Computed values

[DFT-r2SCAN] diamond cubic Si (Fd-3m), Sb on Si's site next to interstitial N, charge +1, Cs symmetry, local vibrational mode: the highest of 2: change in harmonic vibrational frequency on ¹⁵N labelling of the ¹⁴N atom of the defect = -23.2 cm⁻¹
[DFT-r2SCAN] 4H-SiC, pair made of a C-on-Si antisite and Ti incorporated on the Si sublattice, 4H polytype, charge 0, C1 symmetry, local vibrational mode: the highest of 5 found about its light atoms, mostly of atoms other than the defect's C, in a phonon gap (remark: its lab check passed, but had no case like this; the defect has a further local mode, which wasn't calculated): change in harmonic wavenumber when the defect's carbon-12 atom is replaced by carbon-13 = -1.6 cm⁻¹, harmonic frequency shift on substituting ¹³C for ¹²C at a neighbouring site 1.66 Å from the defect C atom = -8.0 cm⁻¹